Simulation summary

Calculations on cubic RuSi [Pm-3m, #221] (in uniaxial strain normal to (111), lateral lattice held) with r2SCAN (remark: past the first instability in r2SCAN) yield a ΔV/V0 at 9% tensile strain of 9.0 %, a ΔV/V0 at 12% tensile strain of 12.0 %, a ΔV/V0 at 15% tensile strain of 15.0 %, a ΔV/V0 at 18% tensile strain of 18.0 %, a ΔV/V0 at 21% tensile strain of 21.0 % and a ΔV/V0 at 24% tensile strain of 24.0 %.